Relaxed structures from a DFT study of CH3CH(CH3)NCHCH adsorbed on Al-terminated Ni2Al3(10-11)

They can include metastable forms and reference structures, such as a clean host or a free molecule. Learned potentials proposed many of the starting structures, and made any amorphous part.

A slab (Al60C5H9NNi30), relaxed in rev-vdW-DF2 with the first 50 atoms held:
105
Lattice="11.7163 0 0 -5.5533 10.3166 0 0 0 27.5" pbc="T T F"
Al 5.361 1.13 6
Al 1.908 3.193 6
Al -1.546 5.256 6
Al 6.716 7.32 6
Al 3.262 9.383 6
Al 2.685 0.572 6.108
Al 8.154 1.882 6.054
Al -0.769 2.635 6.108
Al 4.7 3.946 6.054
Al 7.493 4.698 6.108
Al 1.246 6.009 6.054
Al 4.039 6.762 6.108
Al -2.208 8.072 6.054
Al 0.585 8.825 6.108
Al 6.055 10.136 6.054
Ni 9.837 0.777 7.418
Ni 6.383 2.841 7.418
Ni 2.929 4.904 7.418
Ni -0.524 6.967 7.418
Ni -3.978 9.031 7.418
Ni 7.162 0.221 7.528
Ni 3.708 2.284 7.528
Ni 0.254 4.348 7.528
Ni -3.2 6.411 7.528
Ni 5.063 8.474 7.528
Al 2.598 0.427 8.839
Al -0.856 2.49 8.839
Al 7.407 4.553 8.839
Al 3.953 6.617 8.839
Al 0.499 8.68 8.839
Al 5.391 1.179 8.892
Al 8.184 1.932 8.946
Al 1.937 3.243 8.892
Al 4.73 3.995 8.946
Al -1.517 5.306 8.892
Al 1.276 6.059 8.946
Al 6.746 7.369 8.892
Al -2.178 8.122 8.946
Al 3.292 9.433 8.892
Al 6.085 10.185 8.946
Ni 7.074 0.074 10.257
Ni 3.62 2.138 10.257
Ni 0.166 4.201 10.257
Ni -3.287 6.264 10.257
Ni 4.975 8.328 10.257
Ni 0.945 1.582 10.366
Ni 9.207 3.645 10.366
Ni 5.753 5.708 10.366
Ni 2.299 7.771 10.366
Ni -1.155 9.835 10.366
Al 8.105 1.81 11.645
Al 4.655 3.849 11.635
Al 1.197 5.922 11.637
Al 2.608 0.436 11.721
Al -0.85 2.526 11.726
Al 7.434 4.593 11.74
Al -1.466 5.372 11.7
Al 3.964 6.642 11.7
Al -2.272 7.988 11.681
Al 0.503 8.694 11.69
Al 6.013 10.033 11.656
Al 5.42 1.216 11.783
Al 1.959 3.276 11.755
Al 6.772 7.393 11.805
Al 3.315 9.48 11.762
Ni 5.632 5.524 13.142
Ni 0.836 1.411 13.161
Ni 2.955 4.97 13.231
Ni 2.205 7.597 13.16
Ni -1.255 9.663 13.213
Ni 9.895 0.847 13.268
Ni 6.439 2.94 13.301
Ni 9.069 3.458 13.252
Ni -0.466 7.08 13.255
Ni -3.915 9.068 13.319
Al -1.477 5.219 14.338
Al 7.965 1.535 14.409
Al 4.534 3.72 14.418
Al 1.108 5.789 14.422
Al 0.688 8.949 14.42
Al 2.689 0.63 14.48
Al 5.306 1.147 14.487
Al -0.745 2.668 14.493
Al 1.864 3.188 14.457
Al 7.515 4.804 14.534
Al 4.026 6.74 14.464
Al 6.594 7.334 14.538
Al 3.348 9.303 14.463
Al 5.963 9.948 14.463
Al -2.268 7.906 14.584
C 7.306 6.173 16.092
N -2.426 7.53 16.473
H 6.488 5.747 16.698
H -0.664 8.558 16.825
C -3.418 6.767 16.913
C -1.441 8.066 17.444
H -0.329 6.2 17.573
H -2.519 9.937 17.712
H -3.479 6.615 18.002
C -0.752 6.962 18.246
C -2.07 9.143 18.329
H 0.066 7.388 18.846
H -1.449 6.463 18.936
H -2.857 8.717 18.971
H -1.308 9.599 18.977

A slab (Al60C5H9NNi30), relaxed in rev-vdW-DF2 with the first 50 atoms held:
105
Lattice="11.7163 0 0 -5.5533 10.3166 0 0 0 27.5" pbc="T T F"
Al 5.361 1.13 6
Al 1.908 3.193 6
Al -1.546 5.256 6
Al 6.716 7.32 6
Al 3.262 9.383 6
Al 2.685 0.572 6.108
Al 8.154 1.882 6.054
Al -0.769 2.635 6.108
Al 4.7 3.946 6.054
Al 7.493 4.698 6.108
Al 1.246 6.009 6.054
Al 4.039 6.762 6.108
Al -2.208 8.072 6.054
Al 0.585 8.825 6.108
Al 6.055 10.136 6.054
Ni 9.837 0.777 7.418
Ni 6.383 2.841 7.418
Ni 2.929 4.904 7.418
Ni -0.524 6.967 7.418
Ni -3.978 9.031 7.418
Ni 7.162 0.221 7.528
Ni 3.708 2.284 7.528
Ni 0.254 4.348 7.528
Ni -3.2 6.411 7.528
Ni 5.063 8.474 7.528
Al 2.598 0.427 8.839
Al -0.856 2.49 8.839
Al 7.407 4.553 8.839
Al 3.953 6.617 8.839
Al 0.499 8.68 8.839
Al 5.391 1.179 8.892
Al 8.184 1.932 8.946
Al 1.937 3.243 8.892
Al 4.73 3.995 8.946
Al -1.517 5.306 8.892
Al 1.276 6.059 8.946
Al 6.746 7.369 8.892
Al -2.178 8.122 8.946
Al 3.292 9.433 8.892
Al 6.085 10.185 8.946
Ni 7.074 0.074 10.257
Ni 3.62 2.138 10.257
Ni 0.166 4.201 10.257
Ni -3.287 6.264 10.257
Ni 4.975 8.328 10.257
Ni 0.945 1.582 10.366
Ni 9.207 3.645 10.366
Ni 5.753 5.708 10.366
Ni 2.299 7.771 10.366
Ni -1.155 9.835 10.366
Al 8.129 1.805 11.643
Al 4.643 3.859 11.643
Al 1.194 5.94 11.642
Al 2.616 0.469 11.733
Al 5.439 1.226 11.729
Al -0.838 2.499 11.724
Al 7.437 4.594 11.726
Al 3.963 6.647 11.717
Al 6.768 7.431 11.695
Al -2.28 7.975 11.702
Al 0.511 8.69 11.713
Al 5.997 10.048 11.686
Al 1.948 3.29 11.775
Al -1.482 5.35 11.788
Al 3.313 9.484 11.766
Ni -3.951 9.114 13.149
Ni -1.241 9.69 13.117
Ni 0.86 1.392 13.25
Ni 6.451 2.917 13.237
Ni 9.097 3.479 13.219
Ni 5.643 5.513 13.16
Ni 2.188 7.572 13.219
Ni 9.955 0.844 13.341
Ni 2.963 4.998 13.275
Ni -0.549 7.124 13.37
Al 6.795 7.275 14.328
Al 5.343 1.141 14.396
Al 8.002 1.568 14.399
Al -0.693 2.817 14.443
Al 4.563 3.7 14.432
Al 0.988 5.676 14.384
Al 0.662 8.95 14.446
Al 3.355 9.319 14.443
Al 1.956 3.142 14.471
Al 7.449 4.691 14.523
Al -1.746 5.406 14.486
Al 4.12 6.807 14.474
Al 2.732 0.529 14.598
Al -2.368 8.197 14.748
Al 6.062 9.943 14.664
C -2.78 9.635 16.261
N -5.218 9.84 16.554
H -1.903 9.701 16.925
H 4.466 9.937 16.945
C -3.982 9.664 17.017
C 5.392 9.883 17.548
H -0.664 1.731 17.746
H 5.263 7.724 17.739
H -3.897 9.562 18.111
C 11.017 0.84 18.392
C 5.307 8.611 18.39
H 0.197 0.846 19.031
H 10.134 0.917 19.043
H 4.399 8.63 19.011
H 6.17 8.506 19.064

A slab (Al60C5H9NNi30), relaxed in rev-vdW-DF2 with the first 50 atoms held:
105
Lattice="11.7163 0 0 -5.5533 10.3166 0 0 0 27.5" pbc="T T F"
Al 5.361 1.13 6
Al 1.908 3.193 6
Al -1.546 5.256 6
Al 6.716 7.32 6
Al 3.262 9.383 6
Al 2.685 0.572 6.108
Al 8.154 1.882 6.054
Al -0.769 2.635 6.108
Al 4.7 3.946 6.054
Al 7.493 4.698 6.108
Al 1.246 6.009 6.054
Al 4.039 6.762 6.108
Al -2.208 8.072 6.054
Al 0.585 8.825 6.108
Al 6.055 10.136 6.054
Ni 9.837 0.777 7.418
Ni 6.383 2.841 7.418
Ni 2.929 4.904 7.418
Ni -0.524 6.967 7.418
Ni -3.978 9.031 7.418
Ni 7.162 0.221 7.528
Ni 3.708 2.284 7.528
Ni 0.254 4.348 7.528
Ni -3.2 6.411 7.528
Ni 5.063 8.474 7.528
Al 2.598 0.427 8.839
Al -0.856 2.49 8.839
Al 7.407 4.553 8.839
Al 3.953 6.617 8.839
Al 0.499 8.68 8.839
Al 5.391 1.179 8.892
Al 8.184 1.932 8.946
Al 1.937 3.243 8.892
Al 4.73 3.995 8.946
Al -1.517 5.306 8.892
Al 1.276 6.059 8.946
Al 6.746 7.369 8.892
Al -2.178 8.122 8.946
Al 3.292 9.433 8.892
Al 6.085 10.185 8.946
Ni 7.074 0.074 10.257
Ni 3.62 2.138 10.257
Ni 0.166 4.201 10.257
Ni -3.287 6.264 10.257
Ni 4.975 8.328 10.257
Ni 0.945 1.582 10.366
Ni 9.207 3.645 10.366
Ni 5.753 5.708 10.366
Ni 2.299 7.771 10.366
Ni -1.155 9.835 10.366
Al 8.105 1.795 11.637
Al -2.256 8 11.645
Al 6.01 10.039 11.634
Al 2.626 0.466 11.74
Al 5.442 1.245 11.699
Al -0.845 2.516 11.7
Al 4.636 3.861 11.681
Al 7.411 4.568 11.69
Al 1.205 5.906 11.656
Al 3.963 6.626 11.722
Al 0.505 8.716 11.726
Al 1.963 3.266 11.806
Al -1.493 5.353 11.762
Al 6.774 7.406 11.783
Al 3.314 9.466 11.755
Ni 0.824 1.397 13.142
Ni 9.863 0.843 13.231
Ni 9.113 3.47 13.16
Ni 5.652 5.536 13.213
Ni 2.19 7.601 13.161
Ni 6.441 2.953 13.255
Ni 2.993 4.94 13.32
Ni -0.466 7.036 13.268
Ni -3.923 9.13 13.301
Ni -1.292 9.648 13.252
Al 5.431 1.092 14.337
Al 8.016 1.662 14.422
Al 7.596 4.822 14.42
Al -2.397 7.724 14.408
Al 5.888 9.909 14.418
Al 2.706 0.676 14.534
Al -0.782 2.614 14.464
Al 1.786 3.207 14.538
Al -1.461 5.177 14.463
Al 1.155 5.821 14.463
Al 4.044 6.82 14.481
Al 6.66 7.337 14.488
Al 0.609 8.857 14.493
Al 3.218 9.378 14.457
Al 4.64 3.78 14.585
C 2.498 2.045 16.091
N 4.483 3.4 16.474
H 1.679 1.618 16.697
H 6.244 4.43 16.828
C 3.492 2.636 16.913
C 5.474 3.926 17.445
H 6.595 2.063 17.538
H 4.389 5.787 17.75
H 3.433 2.479 18.001
C 6.172 2.812 18.226
C 4.847 4.987 18.351
H 6.992 3.231 18.828
H 5.481 2.299 18.911
H 4.069 4.549 18.995
H 5.614 5.437 18.998

A slab (Al60C5H9NNi30), relaxed in rev-vdW-DF2 with the first 50 atoms held:
105
Lattice="11.7163 0 0 -5.5533 10.3166 0 0 0 27.5" pbc="T T F"
Al 5.361 1.13 6
Al 1.908 3.193 6
Al -1.546 5.256 6
Al 6.716 7.32 6
Al 3.262 9.383 6
Al 2.685 0.572 6.108
Al 8.154 1.882 6.054
Al -0.769 2.635 6.108
Al 4.7 3.946 6.054
Al 7.493 4.698 6.108
Al 1.246 6.009 6.054
Al 4.039 6.762 6.108
Al -2.208 8.072 6.054
Al 0.585 8.825 6.108
Al 6.055 10.136 6.054
Ni 9.837 0.777 7.418
Ni 6.383 2.841 7.418
Ni 2.929 4.904 7.418
Ni -0.524 6.967 7.418
Ni -3.978 9.031 7.418
Ni 7.162 0.221 7.528
Ni 3.708 2.284 7.528
Ni 0.254 4.348 7.528
Ni -3.2 6.411 7.528
Ni 5.063 8.474 7.528
Al 2.598 0.427 8.839
Al -0.856 2.49 8.839
Al 7.407 4.553 8.839
Al 3.953 6.617 8.839
Al 0.499 8.68 8.839
Al 5.391 1.179 8.892
Al 8.184 1.932 8.946
Al 1.937 3.243 8.892
Al 4.73 3.995 8.946
Al -1.517 5.306 8.892
Al 1.276 6.059 8.946
Al 6.746 7.369 8.892
Al -2.178 8.122 8.946
Al 3.292 9.433 8.892
Al 6.085 10.185 8.946
Ni 7.074 0.074 10.257
Ni 3.62 2.138 10.257
Ni 0.166 4.201 10.257
Ni -3.287 6.264 10.257
Ni 4.975 8.328 10.257
Ni 0.945 1.582 10.366
Ni 9.207 3.645 10.366
Ni 5.753 5.708 10.366
Ni 2.299 7.771 10.366
Ni -1.155 9.835 10.366
Al 4.657 3.857 11.644
Al 1.193 5.934 11.625
Al 2.613 0.472 11.742
Al 8.084 1.801 11.656
Al -0.848 2.502 11.715
Al -1.478 5.34 11.743
Al 3.972 6.64 11.689
Al -2.281 7.964 11.681
Al 0.503 8.669 11.664
Al 6.017 10.056 11.65
Al 5.398 1.204 11.823
Al 1.956 3.303 11.752
Al 7.431 4.586 11.753
Al 6.757 7.421 11.763
Al 3.317 9.479 11.775
Ni -1.25 9.66 13.09
Ni 0.828 1.405 13.239
Ni 9.086 3.449 13.21
Ni 2.97 5.045 13.214
Ni 5.655 5.516 13.195
Ni -0.505 7.058 13.249
Ni 2.21 7.585 13.18
Ni 9.894 0.864 13.294
Ni 6.392 2.882 13.315
Ni -3.883 9.088 13.294
Al 7.957 1.572 14.433
Al 1.927 3.203 14.438
Al 4.493 3.7 14.404
Al -1.707 5.342 14.406
Al 1.018 5.705 14.365
Al 4.15 6.866 14.428
Al 6.888 7.214 14.435
Al 0.646 8.905 14.357
Al 5.905 9.793 14.4
Al 2.661 0.583 14.539
Al -0.713 2.784 14.459
Al 3.265 9.355 14.484
Al 5.267 1.048 14.636
Al 7.455 4.633 14.559
Al -2.177 8.057 14.68
C 3.825 0.653 16.194
N -1.732 8.524 16.514
H 3.78 1.537 16.845
H -1.628 6.495 16.917
C -1.604 9.776 16.95
H 0.627 7.441 17.353
C -1.543 7.43 17.504
H -3.649 7.373 18.036
H -1.385 9.886 18.023
C -0.151 7.445 18.133
C -2.67 7.419 18.537
H -0.011 6.554 18.762
H 0.006 8.332 18.765
H -2.576 6.543 19.195
H -2.646 8.322 19.166

A slab (Al60C5H9NNi30), relaxed in rev-vdW-DF2 with the first 50 atoms held:
105
Lattice="11.7163 0 0 -5.5533 10.3166 0 0 0 27.5" pbc="T T F"
Al 5.361 1.13 6
Al 1.908 3.193 6
Al -1.546 5.256 6
Al 6.716 7.32 6
Al 3.262 9.383 6
Al 2.685 0.572 6.108
Al 8.154 1.882 6.054
Al -0.769 2.635 6.108
Al 4.7 3.946 6.054
Al 7.493 4.698 6.108
Al 1.246 6.009 6.054
Al 4.039 6.762 6.108
Al -2.208 8.072 6.054
Al 0.585 8.825 6.108
Al 6.055 10.136 6.054
Ni 9.837 0.777 7.418
Ni 6.383 2.841 7.418
Ni 2.929 4.904 7.418
Ni -0.524 6.967 7.418
Ni -3.978 9.031 7.418
Ni 7.162 0.221 7.528
Ni 3.708 2.284 7.528
Ni 0.254 4.348 7.528
Ni -3.2 6.411 7.528
Ni 5.063 8.474 7.528
Al 2.598 0.427 8.839
Al -0.856 2.49 8.839
Al 7.407 4.553 8.839
Al 3.953 6.617 8.839
Al 0.499 8.68 8.839
Al 5.391 1.179 8.892
Al 8.184 1.932 8.946
Al 1.937 3.243 8.892
Al 4.73 3.995 8.946
Al -1.517 5.306 8.892
Al 1.276 6.059 8.946
Al 6.746 7.369 8.892
Al -2.178 8.122 8.946
Al 3.292 9.433 8.892
Al 6.085 10.185 8.946
Ni 7.074 0.074 10.257
Ni 3.62 2.138 10.257
Ni 0.166 4.201 10.257
Ni -3.287 6.264 10.257
Ni 4.975 8.328 10.257
Ni 0.945 1.582 10.366
Ni 9.207 3.645 10.366
Ni 5.753 5.708 10.366
Ni 2.299 7.771 10.366
Ni -1.155 9.835 10.366
Al -2.248 7.99 11.624
Al 5.997 10.056 11.644
Al 2.609 0.455 11.689
Al 8.115 1.783 11.655
Al 4.648 3.875 11.65
Al 7.413 4.566 11.715
Al -1.506 5.357 11.743
Al 1.185 5.892 11.682
Al 3.986 6.652 11.744
Al 0.486 8.677 11.661
Al 5.42 1.224 11.776
Al -0.839 2.527 11.753
Al 1.977 3.277 11.765
Al 6.79 7.414 11.752
Al 3.31 9.451 11.821
Ni 2.191 7.605 13.089
Ni 0.822 1.406 13.196
Ni 9.092 3.446 13.21
Ni 5.652 5.522 13.241
Ni -0.454 7.029 13.247
Ni -3.874 9.133 13.214
Ni -1.277 9.668 13.181
Ni 9.87 0.805 13.313
Ni 6.432 2.932 13.294
Ni 2.932 5.016 13.297
Al 2.724 0.72 14.428
Al 7.973 1.561 14.432
Al 1.729 3.297 14.437
Al 4.468 3.651 14.4
Al -1.394 5.155 14.405
Al 6.712 7.343 14.438
Al -2.371 7.724 14.361
Al 0.631 8.92 14.351
Al 5.938 9.839 14.405
Al 5.333 1.12 14.485
Al 7.599 4.82 14.458
Al 4.057 6.742 14.544
Al -0.81 2.57 14.56
Al 3.24 9.262 14.632
Al 1.216 6.034 14.684
C 3.57 7.803 16.195
N 1.401 6.674 16.512
H 4.367 8.186 16.847
H -0.449 5.832 16.911
C 2.445 7.379 16.947
H -0.696 8.286 17.194
C 0.318 6.382 17.49
C -0.34 7.653 18.023
H 2.423 7.655 18.013
H 1.242 4.536 18.167
C 0.803 5.448 18.598
H 0.357 8.252 18.63
H -1.205 7.398 18.654
H -0.038 5.157 19.244
H 1.563 5.933 19.23
